First-principles data

compound; symmetry; case; theory; remark; result
ordered Sn0.5Si2Ge1.5C; Imm2; (100) surface plane, slab thickness = 7.0 Å; LDA; -; electron affinity 4.7 eV
triclinic CaGe2O5; -; point defect Re_Ca, 1 out of 4; r2SCAN; -; net spin moment of the cell 3.074 μB
Nb2TiSi5Ge; C2; -; PBEsol; -; "longitudinal speed of sound in a polycrystal 7.890 km/s; transverse speed of sound in a polycrystal 4.910 km/s; elastic Debye temperature 661.5 K"
Sn5Mg2; P4/mbm; -; PBEsol; doubtful; density of states within about 0.4 eV of the Fermi level 0.462 states/eV per atom
MgY3Zn4; R-3m; neutral Zn vacancy (8-fold site), 32-atom cell, from the pure elements; r2SCAN+SOC; doubtful: it includes the strain energy of another functional's geometry; formation energy 1.2 eV
CoTi6S2; P-62m; -; HSE06; -; theoretical band gap 0.0 eV
BeNaSb; P63/mmc; point defect Si_Sb, 1 out of 8; PBEsol; doubtful; "net spin moment of the cell 0.498 μB; largest spin moment on one atom 0.046 μB"
face-centered cubic Pd; -; point defect Zr_Pd, 1 out of 27; r2SCAN; -; substitution energy -4.3 eV